DFT results

Within DFT-r2SCAN, a (111) slab of CuGaGeSiAsP3 (space group No. 1) (remark: may be polar) is found to have a surface energy γ of 0.9 J m-2.
Within DFT-HSE06, Fr2Mg2(SO4)3 (space group No. 198) is found to have a mean atomic volume of 14 Å³/atom.
Within DFT-HSE06, Sc3InO6 (space group No. 73) is found to have a calculated electronic band gap of 5.0 eV.
Within DFT-r2SCAN, Hf6Se2S (space group No. 164) (ISPIN = 1) is found to have a mass density of 11.44 g/cm³, an E_coh of 6.13 eV per atom and a total DOS at the Fermi energy of 0.267 per eV per atom.
Ba4InO (space group No. 63) was studied in optB86b-vdW, where its mean atomic volume equals 36 Å³/atom.
Within r2SCAN+U, Ag4Ni2TeO7 (space group No. 5) is found to have a magnetic moment per atom of 0.0 μ_B/atom.
Within r2SCAN+rVV10, Ba(IO3)2 (space group P21) is found to have a mean atomic volume of 18 Å³/atom.
Hf2GeN4 (space group No. 227) was studied in DFT-r2SCAN, where its mean atomic volume equals 12 Å³/atom.
YBi15O24 (space group No. 6) was studied in DFT-r2SCAN, where its formation energy per atom equals -1.4 eV per atom.
AuS (space group No. 14) (temperature: 600, bands: hse06, carriers: holes, doping: 19) was studied in strained cells' stresses (r2SCAN+rVV10), where its longitudinal elastic stiffness given to AMSET equals 60 GPa.
Y5Mg4In17Sn4N30 (space group P3) was studied in DFT-r2SCAN, where its mean atomic volume equals 16 Å³/atom.
Within r2SCAN+rVV10, K2BaMo2O8 (space group R-3m) is found to have a mass density of 4.11 g/cm³, a decomposition energy (negative if stable) of -7 meV/atom and an E_coh of 5.52 eV per atom.
Within r2SCAN+rVV10, a (010) slab of TlSb3S5 (space group No. 14) is found to have a surface energy γ of 0.3 J m-2.
LiMgTi2VC2O3 (space group No. 160) was studied in DFT-r2SCAN, where its mean atomic volume equals 9 Å³/atom.
Within r2SCAN+rVV10, a (011) slab of (BF3)(PF3) (space group No. 19) (remark: perhaps lowered by a distortion) is found to have a surface energy γ of 0.1 J m-2.
Within r2SCAN+rVV10, a (11-20) slab of MgCdS2 (space group No. 160) is found to have a surface energy γ of 0.6 J m-2.